DFT results

formula, space group, case, theory, remark, result
wolframite-type scandium tantalate, -, "hafnium on the scandium site (HfSc), 1/4 substitution", r2SCAN meta-GGA, doubtful, mean distance from the doped site to its 6 nearest neighbours 2.091 Å; change in volume per atom 0.878 %
CsLaMnCl₆, #149, "bismuth on the manganese site (BiMn), 1/6 substitution", r2SCAN meta-GGA, -, mean distance from the doped site to its 6 nearest neighbours 2.902 Å; change in volume per atom -2.437 %
Ta₄AlC₃, #194, "oxygen on the carbon site (OC) (site 2 of 2), 16.7% O doping", r2SCAN meta-GGA, "doubtful: the cells may differ in a second way, such as a distortion that only some of them made, so their differences needn't come from the stated change", mean distance from the doped site to its 6 nearest neighbours 2.332 Å; change in volume per atom -0.249 %
ScBi₃O₆, #14, "hafnium on the bismuth site (HfBi) (6-fold site), 1/12 substitution", HSE06 hybrid DFT, -, mean distance from the doped site to its 6 nearest neighbours 2.126 Å; change in volume per atom 1.109 %
KBi2SbO6, R3, "P substituting for Sb, 1 in 4", HSE06 hybrid DFT, -, mean distance from the doped site to its 6 nearest neighbours 1.751 Å
PuPt₅, #216, "nickel on the platinum site (NiPt) (6-fold site), 1/20 substitution", DFT (PBEsol), not the ground state, mean distance from the doped site to its 6 nearest neighbours 2.534 Å; change in volume per atom -1.139 %
Nb₂CSe₂, -, "nitrogen on the carbon site (NC) in a sheet, 1/9 substitution", r2SCAN meta-GGA, "doubtful: the cells may differ in a second way, such as a distortion that only some of them made, so their differences needn't come from the stated change", mean distance from the doped site to its 6 nearest neighbours 2.289 Å
triclinic CaGe₂O₅, -, "boron on the germanium site (BGe) (site 1 of 3), 1/8 substitution", r2SCAN meta-GGA, doubtful: the result may have an error that comes from the set-up or the analysis, mean distance from the doped site to its 6 nearest neighbours 1.957 Å
silver selenate, #70, "zinc on the silver site (ZnAg), 1/8 substitution", r2SCAN meta-GGA, doubtful: the result may have an error that comes from the set-up or the analysis, mean distance from the doped site to its 6 nearest neighbours 2.276 Å
Sn5BiSe6, C2/m, "Pb substituting for Sn (site 3 of 3), 1 in 20", r2SCAN meta-GGA, -, mean distance from the doped site to its 6 nearest neighbours 3.081 Å
LiNbO2, P63/mmc, "As substituting for O, 1 in 16", r2SCAN meta-GGA, doubtful, mean distance from the doped site to its 6 nearest neighbours 2.483 Å
LiNbO3-type lithium tantalate, -, "arsenic on the lithium site (AsLi), 1/8 substitution", r2SCAN meta-GGA, doubtful: a label or description may not fit the structure that was computed, mean distance from the doped site to its 6 nearest neighbours 2.453 Å
WMo₂CrN₄, #156, "tin on the chromium site (SnCr) (site 1 of 2), 25% Sn doping", DFT (PBEsol), doubtful: the result may have an error that comes from the set-up or the analysis, mean distance from the doped site to its 6 nearest neighbours 2.645 Å
tetragonal strontium hafnate, -, "sodium on the hafnium site (NaHf), 1/6 substitution", r2SCAN meta-GGA, -, mean distance from the doped site to its 6 nearest neighbours 2.422 Å; change in volume per atom 1.405 %
Sc6SiSe3S2, C2/m, "Bi substituting for Sc (site 2 of 2), 1 in 18", r2SCAN meta-GGA, doubtful: the result may have an error that comes from the set-up or the analysis, mean distance from the doped site to its 6 nearest neighbours 2.954 Å
Ta3WO6, R3, "Mo substituting for Ta (site 3 of 3), 1 in 12", r2SCAN meta-GGA, -, mean distance from the doped site to its 6 nearest neighbours 2.146 Å